CdF2, sheet | PET-MAD-S 1.6 (machine-learned potential) (remark: without LO-TO splitting) | top zone-centre optical mode: 338 cm⁻¹
LaYRh₆Al₄ in P6/mmm, #191 | PET-OMat-S (machine-learned potential) (remark: without LO-TO splitting) | top zone-centre optical mode: 413 cm⁻¹
HfTaNbC₃ in P3m1, #156 | MACE-MPA-0 (machine-learned potential) (remark: without LO-TO splitting) | top zone-centre optical mode: 637 cm⁻¹
Ba₂TiSnO₆ in Fm-3m, #225, -2.4% biaxial strain in the (001) plane | rigid-ion Morse (force field) (remark: without LO-TO splitting) | top zone-centre optical mode: 842 cm⁻¹
Sr₄RuIrO₈ in C2/m, #12 | SevenNet-0 (machine-learned potential) (remark: without LO-TO splitting) | top zone-centre optical mode: 583 cm⁻¹
Ag₃Cu₃Sb₂ in Pmm2, #25 | PET-OMat-S (machine-learned potential) (remark: without LO-TO splitting) | top zone-centre optical mode: 167 cm⁻¹
rock salt indium monotelluride | PET-OMat-S (machine-learned potential) (remark: without LO-TO splitting) | top zone-centre optical mode: 67 cm⁻¹
SnWO₅ in I4mm, #107 | MACE-MPA-0 (machine-learned potential) (remark: without LO-TO splitting) | top zone-centre optical mode: 929 cm⁻¹
TiNiSi₂ in P4/mmm, #123, -3% biaxial strain in the (001) plane | PET-OMat-S (machine-learned potential) (remark: without LO-TO splitting) | top zone-centre optical mode: 394 cm⁻¹
Sr₂HfSnO₆ in C2/m, #12 | DFT (PBEsol) (remark: without LO-TO splitting) | top zone-centre optical mode: 785 cm⁻¹
Ca₆BiPbN₂ in Fm-3m, #225 | DFT (PBEsol) (remark: without LO-TO splitting) | top zone-centre optical mode: 388 cm⁻¹
In₄NPAs₂ in R3m, #160 | PET-OMat-S (machine-learned potential) (remark: without LO-TO splitting) | top zone-centre optical mode: 467 cm⁻¹